Simulation summary

When CuI (F-43m) is measured, the ionisation energy is 6 eV (photoemission threshold). Calculations on gamma-CuI (1 0 0) with r2SCAN meta-GGA yield an ionization energy of 5.2 eV.